formula & symmetry & theory & bulk modulus B$_{0}$ [GPa] \\
\hline
FeCoPdNi & Pmmm & PET-OMat-S (machine-learned potential) & 179 \\
MnCoBi2Sb2 & Pm & SevenNet-l3i5 (machine-learned potential) & 62 \\
Sn$_{2}$Si$_{2}$Ge$_{3}$C & Fmm2 & MACE-MPA-0 (machine-learned potential) & 60 \\
YLa$_{2}$H$_{6}$F$_{3}$ & R$\bar{3}$m & r2SCAN & 62 \\
In3GaSe4 & Pm & PBE+D3(BJ) & 28 \\
strontium cobalt oxide SrCoO$_{2}$ & P3$_{1}$21 & rigid-ion Morse (force field) & 78 \\
ordered Al0.25In0.25Ga0.5Sb & P-42m, No. 111 & PBEsol & 49 \\
titanium zirconium nitride Ti$_{2}$Zr$_{3}$N$_{5}$ & Immm & PET-OMat-S (machine-learned potential) & 245 \\
intermetallic YNiPt$_{4}$ & Cmmm & PET-OMat-S (machine-learned potential) & 176 \\
BaTeS$_{2}$ & P$\bar{4}$2$_{1}$m & PBE & 33 \\
lithium manganese cobalt arsenide Li$_{2}$MnCoAs$_{2}$ & P$\bar{4}$m2 & PET-OMat-S (machine-learned potential) & 61 \\
Al$_{8}$Ni$_{2}$Co$_{4}$RhPt & I4/mmm & MACE-MPA-0 (machine-learned potential) & 188 \\
AlGaB$_{3}$N$_{5}$ & R3m & PET-OMat-S (machine-learned potential) & 255 \\
Co2PdPt3Ni2 & Amm2 & EAM (force field) & 216 \\
intermetallic PtNiAl$_{2}$ & P2$_{1}$ & PET-OMat-S (machine-learned potential) & 165 \\
Zn2TeSe & Cm & Stillinger-Weber (force field) & 74 \\
Ga$_{2}$Al$_{2}$CO$_{4}$ & Cc & MACE-MPA-0 (machine-learned potential) & 96 \\
TaSiC2 & R3m & PET-OMat-S (machine-learned potential) & 193 \\
indium gallium sulfide InGa$_{3}$S$_{6}$ & R3 & PET-OMat-S (machine-learned potential) & 76 \\
KRb2Au3Sb2 & R-3m & PET-MAD-S 1.6 (machine-learned potential) & 22 \\
Cd$_{2}$MgSeTe$_{2}$ & P3m1 & PBE & 37 \\
In$_{3}$AlSbAs$_{3}$ & R3m & PBEsol & 53 \\
scandium aluminum gallium nitride Sc$_{2}$Al$_{3}$GaN$_{6}$ & Cm & PET-OMAD-S (machine-learned potential) & 219 \\
YCd4SbS4 & P4/mmm & MACE-MPA-0 (machine-learned potential) & 45 \\